Q: What does r²SCAN give for a free-standing 3 nm thick (101) film of CuAl2 [I4/mcm] (48 atomic planes, both surfaces ending in Al 0.34 Å above the adjacent Cu plane as cut, current in the [1-1-1] direction at 300 K, from atomic-sphere projections)?
A: The relative contribution of atomic layer 1 from the top (aluminum) to the ballistic conductance is 1.5 %, the relative contribution of atomic layer 2 from the top (copper) to the ballistic conductance is 3.3 %, the relative contribution of atomic layer 3 from the top (aluminum) to the ballistic conductance is 1.3 %, the relative contribution of atomic layer 4 from the top (aluminum) to the ballistic conductance is 1.2 %, the relative contribution of atomic layer 5 from the top (copper) to the ballistic conductance is 3.2 % and the relative contribution of atomic layer 6 from the top (aluminum) to the ballistic conductance is 1.3 %.